DFT results

Formula; System; Method; Remark; ²H quadrupolar coupling constant (C_Q) [MHz]; ηQ
amorphous InGaZnO4 of low density (4.75 g/cm³); "H atom (of a hydroxyl; nearest O at 1.014 and 1.55 Å; its O has Ga at 1.85 Å (which has 4 O), Zn at 1.93 Å (4 O)) at interstitial H (charge -1; as a hydroxyl; nearest metals Ga at 2.3 Å, Zn at 2.5 Å, Ga at 2.7 Å, Ga at 2.8 Å and Zn at 3.0 Å)"; HSE06 on r²SCAN geometries; "such values missed their lab check, which had only other elements; a learned potential made the glass; it may ionize in a larger cell; metals trap two of the electrons, and in HSE06 such forms are almost never as stable as charge +1; includes a lasting rearrangement of the glass"; 0.161; 0.19